Calculated properties

the third transition state in the aqueous cleavage of the Hf-O bond of Hf(OH)3-OZr(OH)3 (a cluster model of doped or mixed HfO2) by HF2⁻ (3 further explicit waters, etchant at 1 mol/L, a path on which the metal first binds the new group; at this point: Hf-O breaks) was studied in ωB97M-V/SMD//B3LYP-D4, where its WBI(Hf–O_leaving) equals 0.12, its intrinsic atomic orbital (IAO) charge on the Hf center equals 1.77 e and its IAO atomic charge on the departing O atom equals -0.85 e.
Within ωB97M-V/SMD//B3LYP-D4, the second transition state in the aqueous cleavage of the Hf-O bond of Hf(OH)3-OTi(OH)3 (a cluster model of doped or mixed HfO2) by H2O2 (keeping its O-O bond) (3 further explicit waters, etchant at 1 mol/L, a path on which the metal first binds the new group; at this point: H transfer) is found to have a WBI(Hf–O_leaving) of 0.74, an intrinsic atomic orbital (IAO) charge on the Hf center of 1.71 e and an IAO atomic charge on the departing O atom of -0.72 e.